Compound	Symmetry	Functional	ΔE_mix vs. R3̄ Ge and R3̄ Si [meV atom⁻¹]
SiGe	P1	r²SCAN	17.15